6R-tantalum disulphide | r2SCAN+D3(BJ) | density of states within about 0.4 eV of the Fermi level 0.510 states/eV per atom
TiV3 [Fm-3m], Mg substituting for Ti, 1 in 8 | r²SCAN | density of states within about 0.4 eV of the Fermi level 1.614 states/eV per atom
InCoSb [F4̄3m], neutral In_Co, supercell of 24 atoms | GGA-PBEsol | density of states within about 0.4 eV of the Fermi level 0.447 states/eV per atom
TaNbWMo [Cmm2], Zr substituting for Ta, 1 in 9 | HSE06 (remark: doubtful) | density of states within about 0.4 eV of the Fermi level 0.591 states/eV per atom
B2 LaTl, neutral Bᵢ, supercell of 32 atoms | GGA-PBEsol | density of states within about 0.4 eV of the Fermi level 0.874 states/eV per atom
Mn3Si [P4/mmm], Ge substituting for Si, 1 in 8 | GGA-PBEsol | density of states within about 0.4 eV of the Fermi level 1.154 states/eV per atom | spin polarisation near the Fermi level 55.34 %
Ag₉In₂Bi [P4/mmm] | r2SCAN+D4 | density of states within about 0.4 eV of the Fermi level 0.275 states/eV per atom
Ag2CuAlSe4 [I-4] | LDA | density of states within about 0.4 eV of the Fermi level 0.587 states/eV per atom
Co4InS8 [F-43m] | r2SCAN+rVV10 | density of states within about 0.4 eV of the Fermi level 0.648 states/eV per atom
NbMnRuIr [F4̄3m], neutral Nb_Ru, supercell of 32 atoms | HSE06 | density of states within about 0.4 eV of the Fermi level 0.171 states/eV per atom | spin polarisation near the Fermi level 35.05 % | net spin moment of the cell 36.26 μB | largest spin moment on one atom 4.279 μB
Ta₂NbMo₅ [I4/mmm], Sc_Nb, 1 in every 4 substituted | r²SCAN | density of states within about 0.4 eV of the Fermi level 0.646 states/eV per atom
Pd₃AuZn₄ [P4/mmm], Cu_Au, 1 in every 4 substituted | r²SCAN | density of states within about 0.4 eV of the Fermi level 0.272 states/eV per atom
ScPd₆Ge₂ [P6̄2m] | SCAN+rVV10 | density of states within about 0.4 eV of the Fermi level 0.300 states/eV per atom
La₃Pt₄Ga₄ [C2/m] | HSE06 | density of states within about 0.4 eV of the Fermi level 0.395 states/eV per atom
La₁₂AgAl₃ [P4/mmm] | HSE06 | density of states within about 0.4 eV of the Fermi level 1.020 states/eV per atom
TaNb₃W₅ [Imm2] | r²SCAN | density of states within about 0.4 eV of the Fermi level 0.631 states/eV per atom | energy of mixing from Nb4W5 and Ta4W5 in the I4/mmm structure 0.239 meV/atom
Sr₂Au₃Al₆ [P31m] | AM05 | density of states within about 0.4 eV of the Fermi level 0.423 states/eV per atom
MgTi₂Sn [P4/mmm], Pb_Mg, dopant: Pb, 25% | HISS | density of states within about 0.4 eV of the Fermi level 0.474 states/eV per atom
ScCu₈Sn₃ [P3m1], neutral Sn_Cu (site 2 of 4), supercell of 36 atoms | r²SCAN | density of states within about 0.4 eV of the Fermi level 0.346 states/eV per atom
RuCu₃O₆ [R3̄] | r²SCAN (remark: doubtful) | density of states within about 0.4 eV of the Fermi level 0.387 states/eV per atom | spin polarisation near the Fermi level -21.83 %
MoPt2Ge3 [Pmc21], neutral Ge vacancy (next to 2 Ge, 2 Mo and 4 Pt), 24-atom cell | r²SCAN | density of states within about 0.4 eV of the Fermi level 0.349 states/eV per atom
V3B4 [C2/m] | HSE06 | density of states within about 0.4 eV of the Fermi level 0.292 states/eV per atom
BaMnAl₃ [Pm3̄m] | r²SCAN | density of states within about 0.4 eV of the Fermi level 0.362 states/eV per atom | shear modulus (Hill average) 51.11 GPa | Young's modulus (Hill average) 123.5 GPa | elastic constant C11 193.2 GPa | elastic constant C12 9.37 GPa | elastic constant C44 33.75 GPa
ThCr2Si2-type LaCo₂Si₂ [I4/mmm], neutral Si_Co, supercell of 25 atoms | GGA-PBEsol | density of states within about 0.4 eV of the Fermi level 0.717 states/eV per atom